DFT results

1. Y4PtGa3 (Imm2), at 1.5 GPa: HSE06 hybrid DFT mean density of states in a window of roughly ±0.2 eV centred on EF 0.447 states/eV per atom
2. PdCo2Pt5Ni2 (P2/m), +2% [100] uniaxial strain, lateral dimensions fixed: r2SCAN meta-GGA magnetic moment 0.81 Bohr magnetons per atom